Simulation summary

hexagonal YPt₂Zn₃ in P6/mmm was studied in r²SCAN, where its C_abs/V of a small sphere in water (400–700 nm) equals 29 μm²/μm³ and its C_abs/V of a small sphere in water (700–1350 nm) equals 3.9 μm²/μm³.